{"formula": "AlFe3Mg2", "sg": "R-3m, #166", "xc": "HSE06", "density of states within about 0.2 eV of the Fermi level [states/eV per atom]": 0.561, "spin polarisation near the Fermi level [%]": -43.29, "largest spin moment on one atom [μB]": 2.819}